cubic Y$_2$O$_3$ (space group Ia$\bar{3}$, #206), Si-on-Y substitution neighboring a Si-on-Y substitution, charge +1, spin 1/2, on the Y site with 6 O at a mean 2.28 Å and the Y site with 6 O at a mean 2.28 Å, about C1 symmetry, nucleus: Y with 6 O at 2.25 to 2.81 Å, 3.82 Å from the atom with the most spin by r2SCAN on HSE06 geometries (remark: hardly checked against measurements for such a metal; this charge is never the stable one; the orbital term is left out, and may be large; the isotropic part lacks core polarization) => isotropic HFCC of ⁸⁹Y -64.9 MHz, anisotropic ⁸⁹Y hyperfine parameter b (A∥ = a + 2b) -5.57 MHz